PBE predicts that monoclinic ordered YAlSi0.5Ge0.5 (space group C2/m, #12) (m/n superlattice, m = 2, n = 2) has an average distance from Si to its 9 nearest neighbors of 2.851 angstrom and an average distance from Ge to its 9 nearest neighbors of 2.875 angstrom.